Within GFN1-xTB (tight binding), NbWMoReS8 (Pmm2) (remark: doubtful: it relaxed to a cell whose proportions differ from the given one's by over 8%) is found to have a DOS within ~0.4 eV of E_F of 0.508 states/eV per atom, a highest Gamma-point phonon wavenumber of the calculated cell of 399.0 cm^-1 and an enthalpy of mixing ΔH_mix from the Pmm2 end members W2MoReS8 and Nb2MoReS8 of -5.191 meV per atom.